Calculated properties

Crystal  System  Theory  Remark  BE(Hf 4f7/2) relative to E_vac of the surface prior to adsorption (single-line experimental calibration) [eV]
a-HfO₂ (6.7 OH/nm²)  surface Hf atom (bonded to 7 O and H; 3.7 Å below the adsorbate-free surface's top heavy atom) beside intact adsorbed AlHMe2, adsorbate coverage of 0.84 per nm²  HSE06 ΔSCF on r²SCAN+rVV10 geometries  its lab check passed, but had no case like this; one small patch, and a learned potential made the glass; its calibration, in a metal, may not carry over; less sure for a transition metal in a compound  20.83